First-principles data

Rh [Fm-3m], freestanding 0.76 nm thick membrane with (100) surface orientation, made, 4-layer slab; RPBE on rescaled r2SCAN geometries (remark: functionals differ widely on its moments); density of states at the Fermi level: 2.03 states/(eV atom)
isolated hydrogen adatom on an unsupported 2H-WSe<sub>2</sub> monolayer; rev-vdW-DF2 (remark: the same atoms are lower as another defect; not checked against measurements); binding energy of the free neutral atom to the sheet (positive if bound): 0.48 eV
aqueous half-reaction [Fe(C2H9N2)(OH)(H2O)4]³⁺ + e⁻ ⇌ [Fe(C2H8N2)(H2O)4]²⁺ + H2O, ligand, in any protonation state: ethylenediamine; PBE0-D3(BJ)/SMD//B3LYP-D4 with no outer waters and a literature proton hydration energy (remark: the same calculation in ωB97M-V/SMD missed its lab check; the method's mean absolute error on like measurements is 0.38 V); standard potential E° vs. SHE: 1.11 V
gas-phase reaction Al(C2H5)2(dmap) → Al(dmap) + CH3CH2CH2CH3, dmap: 1-dimethylamino-2-propoxide; r2SCAN+rVV10//PBE0-D3(BJ) (remark: not checked against measurements); reaction enthalpy at 298 K: 145.3 kJ mol⁻¹
Si [Fd-3m], S_Si at the (111) extrinsic stacking fault, charge state 0, relative to its bulk site; PBEsol on rescaled r2SCAN geometries (VASP) (remark: not checked against measurements); site energy ΔE in a cubic (ABC) stacking environment, 1.2 Å from the central plane of the planar defect: -0.070 eV; relative energy of the site with local hexagonal stacking at a distance of 2.0 Å from the middle of the fault: 0.051 eV; site energy ΔE in a cubic (ABC) stacking environment, 5.1 Å from the central plane of the planar defect: -0.094 eV
gaseous LaCp2, name: bis(cyclopentadienyl)lanthanum; ωB97M-V//ωB97X-D3(BJ) (remark: a ground state's spin is unsure; spin-contaminated); E(anion//anion) − E(anion//neutral): -0.09 eV
amorphous-phase GeS<sub>2</sub>, reaction S-S + HF → S-F + H-S of one molecule with one S-S bond, at one 2.06 Å bond picked for a low transition state, with the attacked S bonded to 2 S, and the leaving S to 1 S and 1 Ge at an angle of 96° to the bond; rev-vdW-DF2 on r2SCAN+rVV10 geometries (remark: barely checked against measurements; a learned potential made the glass; other bonds change too; probably about 0.2 eV too low, to judge by coupled cluster on molecules); transition-state energy relative to the gas-phase molecule and pristine glass: 1.69 eV; barrier to reaction from the molecule's energetically most favourable state beside the bond: 1.98 eV
single gas-phase pair of neutral Ar and Ru atoms, collision: head-on, energy: CM frame, electronic state: lowest found; scalar-relativistic PBE0 (remark: not checked against measurements); r<sub>min</sub>(E = 1000 eV): 0.563 angstrom; r<sub>min</sub>(E = 3000 eV): 0.3852 angstrom